Calculated properties

At the GGA-PBEsol level, Re_Ni in L12 Ni3Ge (site fraction 1/24) shows a substitutional energy of 1.79 eV.

At the vdW-DF3-opt1 level, the (110) surface of Zr-Al compound Zr4Al in I4/m (thickness t = 5.0 Å) shows an electron work function of 3.53 eV.

At the vdW-DF level, v_Ir[0] (next to 4 Al and 7 Cu) in Ir-Cu-Al compound Ir2Cu3Al3 in P3m1 (32-site supercell) shows a DOS near EF (about ±0.4 eV) of 0.381 states/eV per atom.

At the HSE level, the (001) surface of Zr5S2 in C2/c (12.7 Å film) shows a DOS near EF (about ±0.2 eV) of 0.579 states/eV per atom.

According to PET-OMat-S (machine-learned potential), the Ca-Cu-Sn compound CaCuSn in P4/nmm has a cell volume per atom of 23.5 Å³ per atom.

At the GAM level, the Ta-Ir-Co compound TaIrCo in P6_3/mmc shows a DOS near EF (about ±0.4 eV) of 0.709 states/eV per atom, a Hill shear modulus of 143.9 GPa, a Young's modulus E in the Hill approximation of 365.7 GPa, a C11 of 491.0 GPa, a C12 of 204.2 GPa and a C13 of 109.3 GPa.

According to DFT-LDA, the (100) surface of hafnium tantalum silicide (HfTaSi) in P4/nmm (thickness t = 7.6 Å) has an electron work function of 3.94 eV.

At the GW (G0W0@PBEsol) level, the (001) surface of indium hafnium oxide (In2HfO5) in Cmcm (thickness t = 10.7 Å) shows a calculated band-gap energy of 3.92 eV.